The etch step *CuCl + *Cl → CuCl2(g) (the Cu is an adatom, and takes Cl from the terrace) on Cu(100) with 5.9 Cl/nm² on the terrace (1.01 nm² cell) was studied in rev-vdW-DF2//r2SCAN+rVV10 (remark: not checked against measurements; its electronic state is in doubt; the open-shell product is less sure), where its reaction energy with the separated products as the final state equals 2.85 eV and its energy to desorb the gaseous product equals 3.16 eV.

The reaction I* + H* → HI(g) (recombinative desorption) at two bonded surface atoms (Ge-I and Ge-H) on otherwise H-covered Si(110) (1.25 nm² cell) was studied in r2SCAN+rVV10, where its d(I–H) at the TS (bond formed) equals 1.66 Å, its d(Ge–H) at the TS (bond cleaved) equals 2.61 Å, its d(Ge–I) at the TS (bond cleaved) equals 2.96 Å and its lower bound on the size of the imaginary frequency along the reaction coordinate at the TS equals 78 cm^-1.

wurtzite GaN with Sc on 50% of the cation sites ((0001) film at -2% biaxial strain, one quasi-random Ga24Sc24N48 cell) was studied in r2SCAN+rVV10, where its effective coordination number of Ga equals 4.0, its average length of bonds to Ga equals 1.956 Å, its effective coordination number of Sc equals 4.0, its average length of bonds to Sc equals 2.071 Å, its effective coordination number of N equals 3.9 and its average length of bonds to N equals 2.005 Å.

Zr on Al's site in wurtzite AlN [P63mc] (in its lowest form at each charge) was studied in DD-r2SCAN (remark: not checked against measurements), where its lowest principal value of the force dipole tensor at defect charge q = 0 (positive when it dilates the crystal) equals 8.1 eV, its P2 (q = 0), elastic dipole tensor eigenvalue with P1 ≤ P2 ≤ P3 (positive for expansion) equals 14.8 eV and its highest principal component of the elastic dipole tensor, P_max (charge state 0, positive for expansion of the host) equals 18.4 eV.

Within rev-vdW-DF2, bond cleavage in adsorbed SiClOH yielding SiOH* + Cl* on the Mo/Si termination of tetragonal MoSi2(110) is found to have a length of the breaking Si-Cl bond in the transition state of 2.57 Å, a modulus of the imaginary harmonic frequency of the transition structure on a rigid slab of 80 cm^-1, a q_Bader(ads) at the TS of -0.59 e and a ZPE correction to the forward barrier of -0.02 eV.

Within PBE0-D3(BJ)/SMD//B3LYP-D4, the aqueous oxidation of the Si-H bond of Si(OSiH3)3-H (a cluster model of silicon's native oxide) by H2O2 with H3O⁺ (3 further explicit waters, etchant at 1 mol/L, its parts already together, multistep oxidation) (remark: this method missed its lab check) is found to have a ΔG‡(25 °C, largest rise from reactants or any earlier minimum) of 108.8 kJ mol⁻¹ and a log10 of the pseudo-first-order Eyring rate constant per bond in s⁻¹ at 25 °C and 1 mol/L preassociated etchant of -6.3.

Within RPBE ΔSCF on r2SCAN+rVV10 geometries, a C atom (in C8H20N2Si; bonded to N and 3 C; C-N 1.48 Å, C-C 1.53 Å) of reacted SiH2(NHtBu)2 (split into C8H21N2Si (on Ru) and H (on Ru)) on bare Ru(0001) (coverage 0.63 per nm²) (remark: not checked against measurements; other products may be lower; a charge-transfer final state, so the main line may lie higher) is found to have a core-level C 1s binding-energy shift (relative to C bonded to N and 3 C in gaseous SiH2(NHtBu)2, after adding the adsorbate-free surface's work function) of -0.42 eV.

an C interstitial at the Σ11 (113)/[1-10] symmetric tilt GB in NiSi2 (fluorite structure) (one solute atom per 0.72 nm²) was studied in r2SCAN (remark: not checked against measurements), where its Rice-Wang change in cleavage work per impurity atom (negative when embrittling), impurity at its minimum-energy site on either cleaved surface equals 0.00 eV, its change in the Griffith work of interfacial separation due to the solute (most stable site on either fracture surface) equals 0.00 J m⁻² and its surface segregation energy from an interstitial site in bulk NiSi2, solute at its most stable site on either fracture surface (negative if bound) equals -2.17 eV.

a single gas-phase pair of neutral Y and Pt atoms (lowest electronic state found) was studied in scalar-relativistic r2SCAN, where its energy separation of the two lowest-lying electronic configurations found at an internuclear distance of 1.4 Å equals 0.09 eV, its energy separation of the two lowest-lying electronic configurations found at an internuclear distance of 1.5 Å equals 0.32 eV and its energy separation of the two lowest-lying electronic configurations found at an internuclear distance of 1.6 Å equals 0.56 eV.

The point defect N(O) in β-Ga2O3 [C2/m] (charge +1, on the O site with 3 Ga at 1.84 to 1.94 Å, atom: O with 1 N at 1.56 Å and 3 Ga at 2.02 to 2.23 Å, 1.6 Å from the defect) was studied in HSE06 ΔSCF on r2SCAN geometries (remark: such values missed their lab check), where its O 1s binding energy shift with respect to the corresponding site in the pristine bulk equals 2.66 eV and its O 1s BE shift referenced to the mean over O sites in the pristine host equals 2.79 eV.

A Ga atom (bonded to 4 N at 1.95 to 1.97 Å; 4.9 Å from the defect's centre; 1.0 Å into the Al0.25Ga0.75N from the interface at the N face (000-1) of GaN) at interstitial H (charge -1; 0.3 Å into the Al0.25Ga0.75N from the interface at the N face (000-1) of GaN) in a stack of epitaxial Al0.25Ga0.75N on GaN(0001) with no misfit strain relaxation was studied in r2SCAN ΔSCF on HSE06 geometries (remark: atoms' shifts narrowly missed their lab check; one small model of the interface; the alloy is an ordered stand-in), where its Ga 2p CLS vs. the same atom with the defect absent equals -0.30 eV.

The reaction butanal → butanal* (bound by its C and its O) on amorphous HfO2 with 6.7 OH per nm² (1.19 nm² cell) was studied in r2SCAN+rVV10 (remark: one patch of a glass that a learned potential made), where its Bader charge on the reacting Hf atom in the transition state equals 2.73 e and its Bader charge on the reacting C atom in the transition state equals 1.00 e.

the aqueous cleavage of the Si-Ge bond of SiH2(OH)-Ge(SiH3)3 (a cluster model of SiGe) by F⁻ (3 further explicit waters, etchant at 1 mol/L, associative path) was studied in ωB97M-V/SMD//B3LYP-D4 (remark: this method missed its lab check), where its electronic energy ΔE of the prereaction complex referenced to the free reactants equals -52.0 kJ mol⁻¹, its electronic energy of the first transition state (Si-F bond formation) relative to the separated reactants equals -37.9 kJ mol⁻¹, its electronic energy of formation of the first intermediate (adduct) from the isolated reactants equals -53.6 kJ mol⁻¹, its second-step (Si–Ge bond scission) transition-state electronic energy relative to the reactants at infinite separation equals -27.9 kJ mol⁻¹, its INT2 electronic energy relative to infinitely separated reactants (bond broken, new substituent on the central atom) equals -81.2 kJ mol⁻¹ and its TS3 electronic energy (H transfer, vs. free reactants) equals -40.2 kJ mol⁻¹.

Within PBEsol, the perovskite compound KNbO3 ((001) film at -2% biaxial strain, space group P4mm) (remark: not checked against measurements) is found to have an energy of the strained cell relative to the stress-free cell of 26.3 meV per formula unit and an average in-plane stress σ_avg (> 0 for tension) of -4.3 GPa.

The etch step (*Si)3SiF + CF2(g) → (*Si)2SiF-CF2-*Si (CF2 inserting into the Si-Si back bond) on Si(111) capped by a monolayer of F, one on each topmost Si (1.15 nm² cell) was studied in ωB97M-V//r2SCAN+rVV10 with a CCSD(T) cluster correction (remark: r2SCAN+rVV10 missed its lab check on barriers), where its activation barrier relative to the adsorbed state equals 0.53 eV, its ETS relative to the separated reactants equals 0.37 eV, its transition-state energy relative to the final state, ETS − EFS equals 1.27 eV and its overall barrier (largest rise from any state to a later one) equals 0.53 eV.

Within HISS, the point defect Ir(Si) in alpha-quartz SiO2 [P3221] (net spin 0 μB at charge +1 and 1 μB at charge 0, in a metastable form at charge 0) (remark: this method missed its lab check) is found to have a trap level Et − Ev (0/+1) of 2.95 eV and a trap depth Ec − Et (0/+1) of 6.03 eV.

the gas-phase reaction Ru(acac)3 → Ru(CH3C(O)CHCO)(acac)2 + CH3 (acac: acetylacetonate) was studied in a collision-limit estimate on ωB97M(2)//PBE0-D3(BJ) with Lindemann falloff (remark: not checked against measurements), where its log₁₀ kub (s⁻¹), upper bound at T = 300 °C and p(N2) = 100 Pa equals -4.5.

Within scalar-relativistic MP2, a single gas-phase pair of neutral Tc and Pb atoms (lowest electronic state found, classical scattering by the repulsive part of the potential, by centre-of-mass energy) (remark: not checked against measurements; less sure, as one determinant describes the pair poorly) is found to have a diffusion cross-section Q⁽¹⁾ at E = 100 eV of 5.68 Å², a diffusion cross-section Q⁽¹⁾ at E = 300 eV of 3.67 Å², a diffusion cross-section Q⁽¹⁾ at E = 1000 eV of 2.11 Å² and a diffusion cross-section Q⁽¹⁾ at E = 3000 eV of 1.18 Å².

Within r2SCAN+rVV10//rev-vdW-DF2, the elementary step SiH3SiH2SiH2* → SiH2SiH2* + SiH3* on Si-terminated PtSi(011) (b < a < c setting) (remark: the same calculation in rev-vdW-DF2 missed its lab check) is found to have a barrier height from the adsorbed reactant to the transition state of 0.47 eV.

Within rev-vdW-DF2, the reaction NH2N* → NH2* + N* on Ir(111) is found to have a transition-state N–N bond length for the bond being broken of 2.06 Å, a modulus of the imaginary harmonic frequency of the transition structure on a rigid slab of 352 cm^-1, a q_Bader(ads) at the TS of -0.62 e and a ZPE correction to the forward barrier of -0.07 eV.

A Co atom (in C6H5CoO; bonded to 6 C, and to 3 W of the surface) of reacted CoCp(CO)2 (split into C6H5CoO (on W) and CO (on W)) on pristine W(110) (coverage 0.88 per nm²) was studied in RPBE ΔSCF on r2SCAN+rVV10 geometries (remark: not checked against measurements; other products may be lower; less sure for a transition metal in a compound), where its core-level Co 2p3/2 binding-energy shift (relative to Co bonded to 7 C in gaseous CoCp(CO)2, after adding the adsorbate-free surface's work function) equals -2.75 eV.

the reaction WF2(NH2)(g) + e⁻ → WF2(g) + NH2⁻(g) was studied in r2SCAN-D4//ωB97X-D3(BJ) (remark: not checked against measurements; a ground state's spin is unsure), where its thermodynamic energy threshold E_thr at 0 K equals 3.61 eV.

The reaction SiHCl3(g) → SiHCl2* + Cl* (dissociative adsorption; SiHCl2 goes to the C atom and Cl to the Si atom) at an atom of a step's edge and the lower terrace's nearest (bare Si and bare C) on stepped (000-1) surface of 4H-SiC (bilayer step height), all other surface sites capped by H (2.62 nm² cell) was studied in RPBE//r2SCAN+rVV10 (remark: not checked against measurements), where its pre-reaction adsorption energy, negative when bound equals 0.06 eV and its energy of reaction, from isolated reactants to product equals -0.43 eV.

Within PBEsol, rs-MgO (16-f.u. supercell, 1 Mg replaced with Be) ((111) film clamped to the lattice of TiN, space group Cm, pseudocubic axes a ≤ b ≤ c, single domain at 0 K and fixed strain) (remark: not checked against measurements; r2SCAN+rVV10 missed a lab check of how strain shifts anatase's soft mode; r2SCAN+rVV10 misses the rise in permittivity seen in real (Be,Mg)O films) is found to have an out-of-plane induced polarization at 1 MV/cm (softer sense) of 0.83 μC/cm² and an energy stored per unit volume at a through-thickness field of 1 MV/cm of the softer polarity of 0.42 J/cm³.